compound	space group	system	method	remark	VBM depth below vacuum [eV]
MoSSe	Cm, no. 8	sheet, 2 layers	HSE06@PBE	-	5.44
SnSiC2	I-42d, no. 122	(110) surface, 10.1 Å film	HSE06@PBE	-	5.61
NaCl-type NaH	-	(001) surface, 12.0 Å film	PBEsol	-	4.14
Pb3SnO4	Pm, no. 6	sheet, 1 layer	r2SCAN	doubtful	5.17